First-principles data

We ran RPBE on germanium incorporated on the boron sublattice in a sheet of boron antimonide (BSb) (1 out of 16) and found that its electron affinity χ is 4.38 eV.
When a MnP-type nickel monosilicide(001) slab (#62) (11.2 Å thick) is calculated with DFT-PBE, the work function is 4.46 eV. Measurements on NiSi (Pnma) find a work function of 4.84 eV (approximate value).
When a w-boron nitride(11-20) slab (7.7 Å thick) is calculated with DFT-r2SCAN, the ionisation energy is 6.88 eV.
We ran PET-MAD-S 1.6 (machine-learned potential) on arsenic incorporated on the silicon sublattice (site 4 of 5) in Sn₅Ge₂Si₅ (#25) (1 out of 10) and found that its energy of substitution is 0.01 eV.
We ran DFT-PBEsol on a neutral antimony vacancy in ordered AlP₀.₂₅As₀.₅Sb₀.₂₅ (#25) (vs. pure elements, 32 atoms/cell) and found that its defect formation energy is 2.80 eV.
When a sheet of MnFeSSe (Pmm2) (1 layer) is calculated with HSEsol (remark: doubtful: the cells may be in different spin or electronic states, so their differences needn't come from the stated change), the maximum local spin moment is 2.429 Bohr magnetons.
When monoclinic LiYO₂ (#14) is calculated with DFT-PBEsol, the computed lowest direct bandgap is 4.218 eV.
We ran DFT-PBEsol on AlGaB₃N₂P₃ (#8) and found that its volume is 12.1 Å³/atom.